Calculated properties

Compound & Symmetry & Case & Method & Result \\
\hline
monoclinic NbS6Sn2 & C2/m & -1.5% uniaxial strain along [001] & rev-vdW-DF2 & density of states within about 0.2 eV of the Fermi energy 0.239 states/eV per atom; strain energy per atom 0.679 meV per atom; stress along the uniaxial loading direction (positive for tension) -0.561 GPa \\
tetragonal HgPb3S4 & P4/mmm & - & LDA & density of states within about 0.2 eV of the Fermi energy 0.077 states/eV per atom \\